r2SCAN meta-GGA predicts that Mn$_2$CoRu (P4/mmm, No. 123) has a formation energy of -0.14 eV/atom.
r²SCAN with spin–orbit coupling gives C$_{10}$H$_{10}$N$_8$O$_6$S (C2/c, No. 15) a valence spin splitting of 0.00 meV, a valence spin splitting coefficient α of 0.00 eV Å, a conduction spin splitting of 0.00 meV and a conduction spin splitting coefficient α of 0.00 eV Å.
r2SCAN meta-GGA predicts that ZrCoIn (P-62m, No. 189) has a unscreened plasma energy of free electrons of 2.02 eV, a least unscreened plasma energy over polarisations of 1.64 eV, a lowest plasmon of 14.22 eV, a sunlight absorbed by an opaque piece of 46 %, a daylight through a 10 nm film of 16 % and a width of hyperbolic range of 0.00 eV.
r2SCAN meta-GGA gives Sr2CuTiS5 (Cmc21) a states at the Fermi level per eV per atom of its element (Sr 4d) of 0.046, a states at the Fermi level per eV per atom of its element (Cu 3d) of 0.86, a states at the Fermi level per eV per atom of its element (Ti 3d) of 0.23 and a states at the Fermi level per eV per atom of its element (S 3p) of 0.47.